Task: estimate the DFT-HSE06 result for an Ir dopant on a Ga site in wurtzite gallium mononitride (P6₃mc) (charge -1, spin 3/2, about C3v symmetry, nucleus: Ga with 4 N at 1.93 to 1.95 Å, 6.38 Å from the atom with the most spin, mean of 6 alike) (remark: the isotropic part lacks core polarization).
Answer: principal ⁶⁹Ga hyperfine value (smallest in size) 2.18 MHz, principal ⁶⁹Ga hyperfine value (middle in size) 2.23 MHz and principal ⁶⁹Ga hyperfine value (largest in size) 2.66 MHz

Q: What does DFT-HSE06 give for a Be dopant on a Ga site neighboring an As vacancy in ZB gallium monoarsenide (charge -1, spin 1/2, about Cs symmetry, nucleus: Ga with 3 As at 2.49 Å, with the most spin) (remark: this charge is never the stable one; the isotropic part lacks core polarization)?
A: The principal ⁶⁹Ga hyperfine value (smallest in size) is 2128 MHz, the principal ⁶⁹Ga hyperfine value (middle in size) is 2129 MHz and the principal ⁶⁹Ga hyperfine value (largest in size) is 2337 MHz.